Simulation summary

According to DFT-PBE, the (001) surface of diamond cubic elemental silicon in No. 227 (9.6 Å thick hydrogen-passivated film) has a centre-to-centre vertical distance between the film's highest and lowest atoms other than hydrogen of 8.151 angstrom and a minimum pair distance r_min (H atoms omitted) of 2.356 angstrom.